DFT results

crystal	symmetry	case	method	remark	specific surface energy [J/m^2]
tetragonal β-Bi2O3 (1 0 0)	-	-	r2SCAN+rVV10	-	0.60
GeTe2 (1 0 1)	#122	-	r2SCAN+rVV10	may be polar	0.48
LiMgAlH6 (lithium magnesium aluminum hydride)	#150	(11-21) surface plane	r²SCAN	may be polar	0.73
FeSi-type RuGe (2 0 1)	-	-	r²SCAN	-	1.80